Computed values

Crystal	Space group	System	Theory	Remark	Engineering shear strain at peak shear stress [%]
zirconium trialuminide (ZrAl3)	I4/mmm	D0₂₃, shear on the (001) plane in the [010] direction, remaining stress components relaxed to zero	RPBE	not checked against measurements	22.8
zirconium disulfide (ZrS2)	P-3m1	1T, (0001)[2-1-10] shear, other stresses relaxed	rev-vdW-DF2	not checked against measurements; the indices depend on the axes' setting, which may be turned 180° about c from the usual one	8.8
titanium aluminide (TiAl)	P4/mmm	L1_0, shear on (001) along [100] with the remaining stress components relaxed to zero	r²SCAN	not checked against measurements; run without spin, though a magnetic state lies lower at the highest stress; in r2SCAN an instability sets in before the peak	21
molybdenum disilicide (MoSi2)	P6_222	C40 crystal, shear plane (0001), shear direction [-12-10], cell otherwise free to relax	RPBE	not checked against measurements; treated as a metal, though r2SCAN gives it a small gap	20.1